Al4NAs2P (No. 82)
functional: HSE
electron effective mass m*: 0.24 m_0

Te4O4Se3S (No. 8)
functional: LDA
electron effective mass m*: 0.24 m_0

Cs3RbAg2P2 (Pm)
functional: r²SCAN+D4+SOC
remark: doubtful
electron effective mass m*: 0.38 m_0

Cs2BaMnBr6 (No. 164)
functional: GGA-PBEsol
electron effective mass m*: 2.10 m_0

YSc3In2N6 (No. 10)
functional: r²SCAN
electron effective mass m*: 0.32 m_0

In2Al5Sb7 (No. 119)
functional: GGA-PBEsol
electron effective mass m*: 0.06 m_0

Cs2RbBi3Te2SSe3 (No. 1)
functional: LDA
electron effective mass m*: 0.16 m_0

Ta3Mn3Ir3Al2Tl (No. 44)
functional: TM
remark: doubtful: the gap is so narrow that the bands may be inverted
electron effective mass m*: 0.33 m_0

ordered ZnS0.8Se0.2 (No. 82)
functional: mBJ
electron effective mass m*: 0.25 m_0

Hf2Ti2N4SO (No. 38)
functional: SCAN+rVV10
remark: doubtful
electron effective mass m*: 0.35 m_0

Cs3SO4H (No. 215)
functional: MS2
electron effective mass m*: 0.54 m_0

MgCd2HgSe4 (Amm2)
functional: r²SCAN
electron effective mass m*: 0.08 m_0

SrCdAsI (No. 166)
functional: r²SCAN+rVV10
electron effective mass m*: 0.15 m_0

CsKBrI (R3m)
functional: PBEsol+SOC
electron effective mass m*: 0.35 m_0

Ca2SnP2 (No. 36)
functional: GGA-PBEsol
electron effective mass m*: 2.74 m_0

Hf3Si4C7 (No. 160)
functional: r²SCAN+rVV10+SOC
electron effective mass m*: 0.63 m_0

Ag2POF5 (No. 44)
functional: GGA-PBEsol
electron effective mass m*: 0.57 m_0

CaIn2Te4 (No. 87)
functional: LDA
electron effective mass m*: 0.24 m_0

Rb3AlGa2Bi3H3 (R3)
functional: r²SCAN+D3(BJ)
electron effective mass m*: 0.03 m_0

ordered Cs0.5Rb0.5LiMgO2 (No. 8)
functional: PBEsol+D3
electron effective mass m*: 0.38 m_0

ordered Hf0.5Ti0.5S2 (No. 31)
functional: r²SCAN
electron effective mass m*: 0.83 m_0

ordered Hg0.5Zn0.5S (No. 31)
functional: r²SCAN-L
electron effective mass m*: 0.10 m_0

ordered FrCs1.5Na0.5H3 (No. 8)
functional: r²SCAN
electron effective mass m*: 0.45 m_0

ZrSi3C4 (No. 115)
functional: mBEEF
remark: doubtful
electron effective mass m*: 0.52 m_0

lithium niobate-type magnesium titanium trioxide
functional: GGA-PBEsol
electron effective mass m*: 1.82 m_0

Na3BiSe4 (I-42m)
functional: LDA
electron effective mass m*: 0.37 m_0

ordered Cd0.5Zn0.5Se0.25S0.75 (No. 5)
functional: TASK
electron effective mass m*: 0.20 m_0

CaCdHf2O6 (Imm2)
functional: HSE
electron effective mass m*: 0.46 m_0

Sr2PbSnO6 (No. 14)
functional: GGA-PBEsol
electron effective mass m*: 0.55 m_0

ordered Hg0.25Mg0.75Te0.5Se0.5 (No. 35)
functional: LAK
electron effective mass m*: 0.17 m_0

InAl2B2N5 (No. 44)
functional: SCAN
remark: doubtful
electron effective mass m*: 0.47 m_0

AuSbO4 (No. 82)
functional: HSE
electron effective mass m*: 0.50 m_0